Calculated properties

Task: estimate the transition-state theory on HSE06-D3(BJ)//r²SCAN+rVV10 result for the reaction OH* + FC6H4NH2 → C6H5FN* + H2O on amorphous SiO2 with 4.1 OH per nm² (1.45 nm² cell, gas at 10 Pa) (remark: not checked against measurements; one patch of a glass that a learned potential made; the slab has a lower form).
Answer: Arrhenius activation energy of desorption of the gaseous product (250 °C) 0.40 eV and log10 of the rate constant of desorption of the gaseous product in s⁻¹ (250 °C) 12.1